Q: What does GGA-PBEsol give for triclinic AgTeO in P1, no. 1 (biaxial ε_∥ = -2%, (001) plane) (remark: without LO-TO splitting)?
A: The top optical phonon is 607 cm-1.

Task: estimate the OFR2 result for tetragonal intermetallic HfCdZn in P4/nmm, no. 129 (in the HfAgZn lattice).
Answer: density of states within about 0.2 eV of the Fermi level 0.562 states/eV per atom

Task: estimate the r²SCANh result for rhombohedral NaCd₂InBr₆ (sodium cadmium indium bromide) in R3, no. 146.
Answer: volume 30.7 Å³/atom

Q: What does rev-vdW-DF2 give for monoclinic Na₃Ag₂AuF₆ (sodium silver gold fluoride) in C2/m, no. 12 (biaxial ε_∥ = +0.8%, (001) plane)?
A: The calculated band gap is 1.97 eV.

Task: estimate the HSE result for NaYIn2Cl6 in R3 (on the lattice of NaScIn2Cl6).
Answer: calculated smallest direct gap 4.527 eV

Task: estimate the AK13 result for orthorhombic CdMnSe₂ (cadmium manganese selenide) in Pmm2, no. 25 (remark: not the ground state).
Answer: mean electron mass 0.17 m_e

Q: What does optB88-vdW give for IrAl3 in P-3m1?
A: The density of states within about 0.2 eV of the Fermi level is 0.410 states/eV per atom.

Task: estimate the r²SCAN-L result for rhombohedral AlBP₂ in R3m, no. 160 (at a pressure of 1.5 GPa).
Answer: volume 15.7 Å³/atom

Task: estimate the HSE result for cubic intermetallic W₃Co in Pm3̄n, no. 223.
Answer: density of states within about 0.2 eV of the Fermi level 0.368 states/eV per atom, spin polarisation near the Fermi level -23.95 % and largest spin moment on one atom 2.168 μB

Task: estimate the r²SCAN result for orthorhombic intermetallic Ca₃YLu₂Ir₆ in Cmmm, no. 65 (remark: without LO-TO splitting).
Answer: top optical phonon 256 cm-1

Task: estimate the GGA-PBEsol result for rhombohedral ScTl₂InCl₆ (scandium thallium indium chloride) in R3, no. 146 (+3% [11̄00] uniaxial strain) (remark: without LO-TO splitting).
Answer: top optical phonon 269 cm-1

Task: estimate the r²SCAN result for orthorhombic ordered In₀.₂₅Ga₀.₇₅P₀.₅As₀.₅ in Amm2, no. 38.
Answer: volume 22.8 Å³/atom